{"compound": "clean (110) surface of tungsten in comparison with amorphous SiO2 bearing 4.1 OH per square nanometer", "system": "initial uptake of TaCl5 after the inhibitor (dimethylamino)trimethylsilane (100 Pa; a full layer wherever it stays), precursor at 10 Pa", "method": "transition-state theory on rev-vdW-DF2//r²SCAN+rVV10 (no better than guessing on published processes)", "remark": "this method missed its lab check on sticking probabilities; first steps on ideal surfaces, not a film's selectivity; one patch of a glass that a learned potential made; the slab has a lower form; this approach missed its lab check on selectivity; uptake on W(110) is rough", "log10 of the W(110)/SiO2 uptake rate ratio at 250 °C": 12.5}